DFT results

Compound, Symmetry, System, Functional, Remark, Mean electron effective mass [electron masses]
monoclinic SnH2F2, P2_1, "nanosheet, 1 layer", DFT-LDA, doubtful, 0.90